Calculated properties

r²SCAN+rVV10 run on NaSr2PuTe4 (P2/m) finished: electron DOS effective mass = 12 m0, effective density of states for electrons at T = 300 K = 1.1e+21 cm^-3, CB1–CB2 separation within the CBM spin channel = 0.07 eV, valence-band hole effective mass = 0.62 m0, hole density-of-states effective mass = 0.67 m0, valence band effective density of states Nv at 300 K = 1.4e+19 cm^-3
r2SCAN run on NaCoIO6 (P312) finished: electron DOS effective mass = 13 m0, effective density of states for electrons at T = 300 K = 1.2e+21 cm^-3, CB1–CB2 separation within the CBM spin channel = 0.00 eV, energy offset to the CBM of the other spin channel = 0.91 eV, valence-band hole effective mass = 11 m0, hole density-of-states effective mass = 11 m0
r²SCAN+rVV10 run on TlSrSbI6 (P312) finished: electron DOS effective mass = 2.2 m0, effective density of states for electrons at T = 300 K = 8.3e+19 cm^-3, energy separation between the two lowest conduction bands = 0.00 eV, valence-band hole effective mass = 1.1 m0, hole density-of-states effective mass = 1.2 m0, valence band effective density of states Nv at 300 K = 3.3e+19 cm^-3
r2SCAN run on SrMg3GeN4 (Cm) finished: electron DOS effective mass = 0.28 m0, effective density of states for electrons at T = 300 K = 3.8e+18 cm^-3, energy separation between the two lowest conduction bands = 2.08 eV, valence-band hole effective mass = 1.4 m0, hole density-of-states effective mass = 3.6 m0, valence band effective density of states Nv at 300 K = 1.7e+20 cm^-3
r2SCAN run on Ag3(PF6)Cl2 (C2/m) finished: electron DOS effective mass = 0.54 m0, effective density of states for electrons at T = 300 K = 1e+19 cm^-3, energy separation between the two lowest conduction bands = 2.42 eV, valence-band hole effective mass = 1.4 m0, hole density-of-states effective mass = 1.6 m0, valence band effective density of states Nv at 300 K = 4.9e+19 cm^-3
r²SCAN+rVV10 run on Rb3NaAg2As2 (Pm) finished: electron DOS effective mass = 0.33 m0, effective density of states for electrons at T = 300 K = 4.7e+18 cm^-3, energy separation between the two lowest conduction bands = 0.34 eV, valence-band hole effective mass = 3.2 m0, hole density-of-states effective mass = 3.6 m0, valence band effective density of states Nv at 300 K = 1.7e+20 cm^-3
r2SCAN run on Ba4MgPu3O12 (C2/m) finished: electron DOS effective mass = 29 m0, effective density of states for electrons at T = 300 K = 3.9e+21 cm^-3, CB1–CB2 separation within the CBM spin channel = 0.00 eV, hole density-of-states effective mass = 23 m0, valence band effective density of states Nv at 300 K = 2.7e+21 cm^-3, E(VB) − E(VB−1) in the spin channel of the valence-band maximum = 0.01 eV
r²SCAN+rVV10 run on RbUOS2 (P21/m) finished: electron DOS effective mass = 13 m0, effective density of states for electrons at T = 300 K = 1.2e+21 cm^-3, CB1–CB2 separation within the CBM spin channel = 0.04 eV, hole density-of-states effective mass = 28 m0, valence band effective density of states Nv at 300 K = 3.8e+21 cm^-3, E(VB) − E(VB−1) in the spin channel of the valence-band maximum = 0.04 eV
r²SCAN+U run on Ba2Co(PO4)2 (P21/c) finished: electron DOS effective mass = 21 m0, effective density of states for electrons at T = 300 K = 2.5e+21 cm^-3, CB1–CB2 separation within the CBM spin channel = 0.00 eV, hole density-of-states effective mass = 15 m0, valence band effective density of states Nv at 300 K = 1.5e+21 cm^-3, E(VB) − E(VB−1) in the spin channel of the valence-band maximum = 0.00 eV
r2SCAN run on BaTa2V2O11 (R-3m) finished: electron DOS effective mass = 1.8 m0, effective density of states for electrons at T = 300 K = 6.2e+19 cm^-3, energy separation between the two lowest conduction bands = 0.00 eV, valence-band hole effective mass = 2.4 m0, hole density-of-states effective mass = 3.6 m0, valence band effective density of states Nv at 300 K = 1.7e+20 cm^-3
r²SCAN+U run on NaFe2F6 (P42nm) finished: electron DOS effective mass = 19 m0, effective density of states for electrons at T = 300 K = 2e+21 cm^-3, CB1–CB2 separation within the CBM spin channel = 0.00 eV, energy offset to the CBM of the other spin channel = 2.61 eV, hole density-of-states effective mass = 25 m0, valence band effective density of states Nv at 300 K = 3.1e+21 cm^-3
r²SCAN+rVV10 run on selenium tetrafluoride (SeF4) (P212121) finished: electron DOS effective mass = 5.7 m0, effective density of states for electrons at T = 300 K = 3.4e+20 cm^-3, energy separation between the two lowest conduction bands = 0.00 eV, valence-band hole effective mass = 2.2 m0, hole density-of-states effective mass = 2.3 m0, valence band effective density of states Nv at 300 K = 8.9e+19 cm^-3
r²SCAN+U run on Tl3Mn2VF9 (P-3m1) finished: electron DOS effective mass = 0.73 m0, effective density of states for electrons at T = 300 K = 1.6e+19 cm^-3, CB1–CB2 separation within the CBM spin channel = 1.04 eV, energy offset to the CBM of the other spin channel = 0.06 eV, hole density-of-states effective mass = 34 m0, valence band effective density of states Nv at 300 K = 4.9e+21 cm^-3
r2SCAN run on Bi3VO7 (P-1) finished: electron DOS effective mass = 7.1 m0, effective density of states for electrons at T = 300 K = 4.7e+20 cm^-3, energy separation between the two lowest conduction bands = 0.01 eV, valence-band hole effective mass = 16 m0, hole density-of-states effective mass = 11 m0, valence band effective density of states Nv at 300 K = 9.1e+20 cm^-3
r2SCAN run on yttrium borate (YBO3) (Cmcm) finished: electron DOS effective mass = 0.98 m0, effective density of states for electrons at T = 300 K = 2.5e+19 cm^-3, energy separation between the two lowest conduction bands = 0.88 eV, valence-band hole effective mass = 2.9 m0, hole density-of-states effective mass = 5.7 m0, valence band effective density of states Nv at 300 K = 3.4e+20 cm^-3
r²SCAN+rVV10 run on Cs3Tb2YSe6 (C2/m) finished: electron DOS effective mass = 1.2 m0, effective density of states for electrons at T = 300 K = 3.2e+19 cm^-3, energy separation between the two lowest conduction bands = 0.47 eV, valence-band hole effective mass = 0.78 m0, hole density-of-states effective mass = 1.5 m0, valence band effective density of states Nv at 300 K = 4.5e+19 cm^-3